[HSE06 on r²SCAN geometries] In-Zn-O in the amorphous phase (In:Zn at. ratio 5:1), O atom (bonded to 3 In and 1 Zn; 2.80 Å from the defect) at an O vacancy (charge 0; the missing O was bonded to 2 In and 1 Zn; nearest metals Zn at 1.7 Å, In at 2.1 Å, In at 2.5 Å, Zn at 2.7 Å and In at 3.0 Å) (remark: such values missed their lab check; a learned potential made the glass; it may ionize in a larger cell; the sign means little, as η is near 1): oxygen-17 quadrupolar coupling C_Q = 1.71 MHz
[r²SCAN-D4/SMD//B3LYP-D4] Ti–O bond-breaking reaction between HF2⁻ and TiF3-OSi(OH)3 (titanium silicate in the cluster approximation) under aqueous conditions, 3 further explicit waters, etchant at 1 mol/L, a path on which the metal first binds the new group (remark: this method missed its lab check; the change with temperature is unreliable; the metal has fewer neighbors than in many solids, so may react far more easily than its film; the metal may hold too few waters; ωB97M-V's barriers on metals are below measured ones; forms with a further bridge, which can be much lower, were left out): log10 of the Eyring rate constant per bond (s⁻¹) at 80 °C and 1 M etchant = 8.0
[r²SCAN+rVV10//rev-vdW-DF2] NiCp adsorbed on Si-terminated NiSi2(111) precovered with 15.6 Ni per nm², 1.15 nm² cell (remark: the same calculation in rev-vdW-DF2 missed its lab check on clean surfaces): E_form (ref. Ni(s), CH4(g), H2(g)) = 5.27 eV
[r2SCAN] rutile germania (P42/mnm), diffusion of O-site S via O vacancies, path: the lowest for long-range travel within one plane, charge +2 (remark: a rival form or path lies close; not checked against measurements): lowest principal value of the elastic dipole difference, saddle point minus orientation-averaged ground state (positive = expansive) = -1.5 eV, intermediate principal value of the saddle-point elastic dipole tensor relative to the orientation-averaged ground state (positive = expansive) = 6.6 eV, largest principal value of the saddle-point elastic dipole tensor relative to the orientationally averaged ground-state dipole tensor (positive for lattice expansion) = 8.4 eV
[r²SCAN+rVV10] single Ru adatom on the Cu(111) surface alloy with 25 at.% Ti in the outermost layer (remark: the added element's arrangement is assumed): exchange-reaction energy with a surface atom = -0.653 eV
[r²SCAN+rVV10 on rev-vdW-DF2 geometries] clean Au(111) single-crystal surface, ordered monolayer of the thiol C11H22S (R-SH → RS* + ½ H2, R = undec-10-enyl), 4.58 molecules per nm², 1 per cell (remark: not checked against measurements; without the metal adatoms that real thiolates bind; without the herringbone reconstruction): reaction energy per molecule relative to the uncoated surface and gas-phase molecules (negative = favorable) = -1.46 eV
[RPBE//rev-vdW-DF2] the reaction SiH2CH3* → SiHCH3* + H* on Pt(111) (remark: no saddle was found on the path; a reactant or product has no intact minimum; further bonds break past the saddle; the top lies below the separated reactants or products): barrier along the proposed path, relative to the adsorbed reactant = -0.01 eV
[r²SCAN on r²SCAN+rVV10 geometries] surface-hydroxylated (0001) α-Al2O3 (areal density of bridging OH = 15.3 nm⁻²), adsorbed product of the step O-AlEt2* + H2O2 → O-AlEt(OEt)* + H2O (earlier: AlEt3 monomer binds at O-H and loses Et as C2H6), coverage 0.73 per nm² (remark: the product may have lower forms): change in vacuum level on adsorption (after minus before) = 0.57 eV
[r²SCAN ΔSCF on r²SCAN+rVV10 geometries] bare θ-TaN(0001), ending in Ta, surface Ta atom (bonded to H and 3 N, and to C of the adsorbate; level with the adsorbate-free surface's top heavy atom; one of 2 alike) beside reacted EtSH (split into C2H5 (on Ta), S (on Ta) and H (on Ta)), coverage 1.12 per nm² (remark: its lab check passed, but had no case like this; the surface is metastable, as it has a lower form; other products may be lower): XPS chemical shift of Ta 4f7/2 from the substrate component = -0.93 eV, initial-state contribution to the Ta 4f7/2 core-level shift relative to the substrate peak = -0.54 eV, screening component of the substrate-referenced tantalum 4f7/2 binding-energy shift = -0.39 eV
[r²SCAN + Landauer transport] Ta at the Σ3(111)[1-10] coherent twin boundary in fcc Rh, substituting for Rh, 5.33 solute atoms per nm² (remark: this method missed its lab check on pure metals' clean boundaries; may not be converged): solute-induced increase in specific grain boundary resistance = 0.263 fΩ m², area-normalized resistance = 0.337 fΩ m², R̄ = 42.7 %, Landauer conductance per unit area = 1.268 ×10¹⁵ S/m²
[r²SCAN+rVV10] bare AlN(10-10) surface with no adsorbates, band of the antisymmetric deformation of CH3 bonded to N (mixed with the umbrella of CH3 bonded to N; 17 modes per cell) at the reacting site after the step Hf(NMe2)4 → Hf(NMe2)3* + NMe2*, 0.9 nm² cell (remark: the product may have lower forms): intensity-weighted average harmonic wavenumber = 1476 1/cm, harmonic band position after H → D exchange = 1071 1/cm
[rev-vdW-DF2//r²SCAN+rVV10] OH-terminated amorphous Ta2O5 (4.7 OH/nm²), reaction O-H* + O-Zr(NMe2)3* → (O)2Zr(NMe2)2* + HNMe2 (later ligand exchange; following O-H* + Zr(NMe2)4 → O-Zr(NMe2)3* + HNMe2; the grafted Zr is bonded to two O and one OH of the surface), 1.27 nm² cell (remark: r2SCAN+rVV10 missed its lab check on barriers; one patch of a glass that a learned potential made; the proton has already passed before the step; the saddle may be that of another motion; the starting fragment isn't quite the equation's): activation energy relative to the initial point of the path = 0.52 eV, activation energy of the reverse reaction starting from the adsorbed products = 0.15 eV, energetic span of the reaction path, desorption included (largest rise from any state to a later one) = 0.99 eV
[r2SCAN] C-doped GaAlAs2 (P-4m2, 3.12% of As sites substituted, 6.8×10²⁰ cm⁻³), ordered alloy, periodic array of neutral dopants, at the undoped r2SCAN lattice, no spin-orbit coupling (remark: not checked against measurements): E_VBM − EF (pristine host, rigid bands, equal hole concentration) = 0.186 eV, density of states at the Fermi energy for a rigid-band model of the pristine host with equal hole density = 5.9e+21 per eV per cm³
[ωB97M-V/SMD//B3LYP-D4 with no outer waters] the aqueous equilibrium [Mo(H2O)6]³⁺ + C4H4O6²⁻ ⇌ [Mo(C4H4O6)(H2O)3]⁺ + 3 H2O, ligand, in any protonation state: L-tartrate (remark: this method missed its lab check; the method's mean absolute error on like measurements is 9.3 log units): log10 of the complex formation constant at 25 °C = 18.0, standard reaction free energy ΔG° at 25 °C = -102.8 kJ mol⁻¹
[PBEsol on HSE06 geometries] zinc-blende Si0.5Ge0.5, Sb dopant on a Si site next to a P dopant on a Ge site (Sb_Si–P_Ge), an ordered alloy, charge +1, spin 1/2, about C3v symmetry, nucleus: P with 3 Si at 2.29 Å and 1 Sb at 2.76 Å, part of the defect and with the most spin: Voronoi atomic spin population ρ = 0.198 electrons
[DD-RSH-CAM] ordered Ga0.5Al0.5Sb (P-4m2), Ru dopant on an Al site (Ru_Al), an ordered alloy: r_min(Ru–Sb), charge state q = +1 = 2.53 Å, Ru displacement from the ideal lattice site, charge state +1 = 0.09 Å, r_min(Ru–Sb), charge state q = 0 = 2.55 Å, Ru displacement from the ideal lattice site, charge state 0 = 0.07 Å, r_min(Ru–Sb), charge state q = -1 = 2.57 Å, Ru displacement from the ideal lattice site, charge state -1 = 0.02 Å
[ωB97M-V//r²SCAN+rVV10] fluorinated monoclinic HfO2(-111), with 18.3 F per nm², reaction Hf* + NMe3(g) → Hf(NMe3)* at a top Hf atom (originally bonded to 6 F; already out on the surface, 6.3 Å from its lattice site), in a rebuilt form of the surface, 1.31 nm² cell (remark: not checked against measurements; the surface has many rebuilt forms, and lower ones may exist; the surface is metastable, as it has a lower form): ΔE_uptake of the ligand = -2.02 eV
[RPBE on rescaled rev-vdW-DF2 geometries] Al-terminated NiAl(100) with one Al atom in the surface plane replaced by Ru (remark: the same calculation in rev-vdW-DF2 missed its lab check on pure metals): ΔE_seg (this site minus the equivalent site at 5.7 Å depth) = -1.27 eV
[binary-encounter-Bethe (BEB) theory on G0W0 levels//ωB97X-D3(BJ)] gaseous Mg(EtCp), name: (ethylcyclopentadienyl)magnesium (remark: not checked against measurements): 50 eV total electron ionisation (EI) cross-section = 20.8 Å², 70 eV total electron ionisation (EI) cross-section = 21.3 Å², 100 eV total electron ionisation (EI) cross-section = 20.2 Å², 200 eV total electron ionisation (EI) cross-section = 15.5 Å², 500 eV total electron ionisation (EI) cross-section = 8.87 Å², 1000 eV total electron ionisation (EI) cross-section = 5.32 Å²
[optB86b-vdW on r²SCAN geometries] Ta4N3 (I4/mmm), Os interstitial defect (Os_i), vacancy-ordered rock-salt structure (remark: not checked against measurements): E_sol(Os) vs. bulk Os = 6.78 eV
[r2SCAN] amorphous In-Zn oxide (In:Zn = 1:3), In atom (with a share of the trapped electrons; neighbours O at 2.16, 2.21, 2.25 and 2.45 Å; nearest metal In at 2.89 Å; 2.93 Å from the defect) at interstitial H (charge -1; as a hydroxyl; nearest metals Zn at 2.4 Å, Zn at 2.9 Å, In at 2.9 Å, Zn at 2.9 Å and In at 3.0 Å) (remark: such values missed their lab check, which had only other elements; a learned potential made the glass; it may ionize in a larger cell; metals trap two of the electrons, and in HSE06 such forms are almost never as stable as charge +1; includes a lasting rearrangement of the glass; the sign means little, as η is near 1): ¹¹⁵In nuclear quadrupole coupling constant (C_Q) = -133 MHz, η (EFG) = 0.88
[r²SCAN with a full core hole] a-In–Ga–Zn–O with cation ratio In:Ga:Zn = 2:1:2, O atom (of a hydroxyl; neighbours Ga at 1.98 Å (which has 4 O), In at 2.24 Å (5 O), In at 2.31 Å (6 O); H at 1.031 Å; 1.03 Å from the defect) at interstitial H (charge +1; as a hydroxyl; nearest metals In at 2.6 Å, In at 2.7 Å, Ga at 2.7 Å, In at 2.8 Å and In at 3.0 Å), 1 eV broadening, energy scale calibrated to ZnO's measured peak (remark: such values missed their lab check; a learned potential made the glass): O K-edge absorption onset at a cross section of 0.25 Mb = 532.93 eV, E_centroid (O K-edge XAS, 528–548 eV) = 539.94 eV, O K-edge XAS peak position (1st of 2 peaks) = 534.4 eV, O K-edge photoabsorption peak location (no. 2 of 2) = 540.2 eV
[PBE0-D3(BJ)//ωB97X-D3(BJ)] ligand redistribution TaH3I2(g) + AlH3(g) → TaH4I(g) + AlH2I(g) (remark: not checked against measurements): ΔH of reaction at 298 K = 41.8 kJ mol⁻¹
[optB88-vdW//rev-vdW-DF2] elementary step CHCHCH* + * → C2H2* + CH* on Al-terminated Ni2Al3(10-11) (remark: the same calculation in rev-vdW-DF2 missed its lab check; a much lower path may exist): forward barrier Ea,fwd, referenced to the adsorbed reactant = 1.53 eV
[LAK on r²SCAN geometries] a-In–Ga–Zn–O with cation ratio In:Ga:Zn = 2:3:1, In atom (bonded to 6 O at 2.11 to 2.24 Å), defect-free, quenched sample 6 (remark: such values missed their lab check, which had only other elements; a learned potential made the glass): ¹¹⁵In nuclear quadrupole coupling constant (C_Q) = -114 MHz
[HSE06 ΔSCF on r²SCAN+rVV10 geometries] bare β-Ga2O3(010), surface Ga atom (bonded to 3 O, and to S of the adsorbate; 0.1 Å below the adsorbate-free surface's top heavy atom) beside intact adsorbed EtSH, coverage 0.73 per nm² (remark: its lab check passed, but had no case like this; the surface is metastable, as it has a lower form; its calibration, in a metal, may not carry over; at best metastable, as a reacted form is lower): BE(Ga 2p3/2) relative to E_vac of the surface prior to adsorption (single-line experimental calibration) = 1123.02 eV
[ωB97M-V/SMD//B3LYP-D4] wet-etch step in which the Ge-O bond of the SiGe oxide model Ge(OH)3-OSiH3 is acid-hydrolyzed with aqueous H3O⁺, 6 further explicit waters, etchant at 1 mol/L, associative path (remark: this method missed its lab check; probably too high, as the hydronium must stay beside the bond): electronic complexation energy (reactant complex minus separated reactants) = -57.6 kJ mol⁻¹, electronic energy of the first transition state (Ge-O bond formation) relative to the separated reactants = -35.1 kJ mol⁻¹, electronic energy of INT1 (adduct) relative to the isolated reactants = -45.5 kJ mol⁻¹, electronic energy of the second transition state (2 hydrogen transfers) with respect to the isolated reactants = -25.3 kJ mol⁻¹, E_elec rel. to isolated reactants (2nd intermediate, adduct) = -30.2 kJ mol⁻¹, electronic energy of the third transition state relative to the separated reactants, Ge-O breaks and 2 H transfers = -17.7 kJ mol⁻¹
[LDA] parallel-stacked bilayer H-WTe2 (AbA BcB), sites lettered from the bottom, anions in capitals (remark: not checked against measurements): interlayer distance between facing atomic planes = 3.359 Å, potential step (top vacuum minus bottom vacuum) = -66.5 mV, interlayer shear mode frequency in the rigid-layer approximation = 15.7 1/cm, layer-breathing phonon frequency with the layers treated as rigid = 22.4 1/cm, VB1–VB2 splitting at K = 87 meV, change in average atomic-site electrostatic potential from the bottom layer to the top layer = -62.7 mV
[ωB97X-D3(BJ)] pre-reaction complex of the gas-phase protolysis MoO(CH3O)Cl3 + CH3OH → MoO(CH3O)2Cl2 + HCl, singlet: S_rel (298 K, 1 bar, separated reactants as zero) = -162.5 J/(mol K), total Hirshfeld charge of the reactant 1 fragment = -0.11 e
[PBEsol on r²SCAN geometries] Ti2CN (I41/amd), Fe on C's site, an ordered alloy (remark: not checked against measurements): heat of solution of iron (references: bulk Fe, diamond-phase carbon) = 4.93 eV
[r2SCAN] 4H-silicon carbide, C self-interstitial next to a Ga dopant on a Si site (C_i–Ga_Si), 4H polytype, charge +1, on the Si site with 4 C at 1.89 to 1.90 Å and the C site with 4 Si at 1.89 Å (remark: such values missed their lab check): ΔEB(C 1s) w.r.t. perfect bulk (initial-state approx., 1 atom, 4.0 Å from defect center) = 0.60 eV
[RPBE on r²SCAN geometries] niobium disilicide (P6222), vacancy-assisted K migration, on Si's site, paired with a vacancy of Si (remark: not checked against measurements; activation energies built on it missed their lab check): energy barrier for migration parallel to [001] = 2.18 eV, upper bound on the migration barrier for three-dimensional diffusion = 2.58 eV, highest transition-state energy among the impurity hops, referenced to the ground-state impurity–vacancy complex = 2.11 eV